| Compound | Space group | System | Method | Unit-cell edge length a [angstrom] | Cell parameter along the b axis [angstrom] | Lattice constant c [angstrom] | Crystallographic density D<sub>x</sub> [g/cc] | avg. NN distance r<sub>NN</sub> [angstrom] | min. S–1NN distance [angstrom] |
|---|---|---|---|---|---|---|---|---|---|
| BaLaAgS<sub>3</sub> | Cmcm, #63 | -1.5% [001] uniaxial strain | hybrid DFT (HSE06) | 4.258 | 13.86 | 10.64 | 5.081 | 2.697 | 2.521 |